DFT results

We ran r2SCAN on the F7K2Nb(102) surface (P2_1/c) and found that its surface energy σ is 0.25 J m⁻².
When SiN (Pnnm) is calculated with r2SCAN, the calculated band gap is 2.05 eV.